| Crystal | Space group | Case | Functional | Remark | Result | observed |
|---|---|---|---|---|---|---|
| CuBiS2 | R-3m | (11-20) surface, 10.4 Å film | DFT-HSE06 | - | calculated direct band gap 1.352 eV | bulk CuBiS2 (Pnma): band gap = 1.65 eV (approximate value) |
| MgTlO6I(11-20) | P312 | 7.8 Å thick | DFT-r2SCAN | - | conduction band minimum below the vacuum level 6.72 eV | - |
| Mg2CdZnO4(11-20) | P3m1 | 5.0 Å thick | DFT-HSE06 | - | calculated direct band gap 3.118 eV | - |
| Fe4Rh5Cu(101) | P4/mmm | 5.8 Å thick | DFT-r2SCAN | - | work function φ 4.07 eV | - |
| YPd4Al3 | R-3m | neutral Pd-on-Y antisite, 32-atom cell, from the pure elements | DFT-r2SCAN | - | E_form 2.39 eV | - |
| Rb2MoBr5I | I4mm | neutral molybdenum vacancy (VMo), relative to the pure elements, supercell of 36 atoms | DFT-HSE06 | doubtful: it includes the strain energy of another functional's geometry | E_form 3.60 eV | - |
| cubic CsK2Sb(110) | - | 9.1 Å thick | DFT-PBEsol | - | γ_surf 0.30 J/m^2 | - |
| SrScPd2Al | I-4m2 | (100) surface, 6.4 Å film | vdW-DF | - | work function φ 2.94 eV | - |